Simulation summary

solid La(C5HMe4)3 (C5HMe4 has SMILES Cc1c(C)c(C)[cH-]c1C), molecular solid in R-3, primitive cell of 2 formula units, assumed to pack like the corresponding cerium compound by PBE0-D4//rev-vdW-DF2 (remark: the same calculation in rev-vdW-DF2 missed its lab check on differences between like compounds; melting and decomposition are ignored; this method overstates metal-organics' vapor pressures, on average over tenfold) => vapour pressure at 25 °C expressed as log₁₀(p/Pa) -4.0, vapour pressure at 200 °C expressed as log₁₀(p/Pa) 3.9, vapour pressure at 250 °C expressed as log₁₀(p/Pa) 5.1, vapour pressure at 300 °C expressed as log₁₀(p/Pa) 6.1, temperature for a sublimation pressure of 1 Torr 418 K
solid Ba(C14H23)2(thf) (C14H23 has SMILES CC(C)c1cc(C(C)C)c(C(C)C)[cH-]1), molecular crystal, space group C2/c, 2 formula units per primitive cell, hypothetical packing copied from the Sr analogue by r2SCAN-D4//rev-vdW-DF2 (remark: the same calculation in rev-vdW-DF2 missed its lab check on differences between like compounds; melting and decomposition are ignored; this method overstates metal-organics' vapor pressures, on average over tenfold) => vapour pressure at 25 °C expressed as log₁₀(p/Pa) -7.0, vapour pressure at 200 °C expressed as log₁₀(p/Pa) 3.2, vapour pressure at 250 °C expressed as log₁₀(p/Pa) 4.8, vapour pressure at 300 °C expressed as log₁₀(p/Pa) 6.2, temperature for a sublimation pressure of 1 Torr 445 K